Computed values

According to HSE, Na2SrZn2O4 (space group No. 12) has a theoretical band gap E_g of 3.30 eV.